First-principles data

We ran SevenNet-0 (machine-learned potential) on the Ga4AsSb3 (010) surface (space group Cm, #8) (6.4 Å thick layer) and found that its specific surface energy is 0.38 J/m2. When IrRhPt2O8 (space group Pmmm, #47) is calculated with DFT (r2SCAN) (remark: doubtful: it includes the strain energy of another functional's geometry), the energy of mixing ΔE_mix (reference states: RhPtO4 and IrPtO4, both in space group Pmmm) is -9.402 meV atom⁻¹. When the MgPb (100) surface (space group Pmma, #51) (8.0 Å thick layer) is calculated with DFT (PBEsol), the average nearest-neighbor distance ⟨dNN⟩ is 3.173 Å, the z_max − z_min of the slab's atomic positions is 5.276 Å and the minimum interatomic distance is 3.169 Å. When a film, in (001) orientation, of Mo2Fe (~13 Å thick ({110} of the parent cubic lattice)) is calculated with DFT (PBE), the density of states N(E) averaged over approximately EF ± 0.2 eV is 0.890 states/eV per atom, the electron spin polarization in an energy window around EF is 6.70 % and the largest atomic spin magnetic moment is 2.321 μ_B. When a Bi(Si) center in β-silicon nitride (space group P63/m, #176) (site fraction 1/12) is calculated with DFT (LDA), the theoretical widest band gap in the vicinity of the Fermi level is 1.427 eV and the theoretical ε(lowest unoccupied) − ε(highest occupied) is 0.000 eV. Measurements on undoped Si3N4 (amorphous) find a band gap of 5.0 eV (approximate value). When InAlBi2 (space group Amm2) is calculated with PBE+D3(BJ), the density of states N(E) averaged over approximately EF ± 0.2 eV is 0.358 states/eV per atom and the mean Fermi velocity ⟨vF⟩ is 9.703 10⁵ m/s. We ran DFT (PBE) on a neutral C vacancy (site 3 of 6) in SnSi5C6 (space group P3m1) (48-atom cell) and found that its average outward movement of the atoms coordinating the defect site is -0.063 Å and its greatest distance moved by any host atom is 0.119 Å. When the Ni3Al4 (001) surface (space group C2/m, #12) (4.6 Å thick layer) is calculated with EAM (force field), the specific surface energy is 1.42 J/m2.